First-principles data

Within r2SCAN+rVV10//PBE0-D3(BJ), the gas-phase reaction Zn(N(CH3)2)(C2H5) → Zn(N(CH3)2) + C2H5 (remark: not checked against measurements) is found to have a reaction enthalpy at 298 K of 264.4 kJ/mol. the gas-phase reaction AlF2I → AlFI + F was studied in optB88-vdW//PBE0-D3(BJ) (remark: not checked against measurements), where its reaction enthalpy at 298 K equals 630.6 kJ/mol.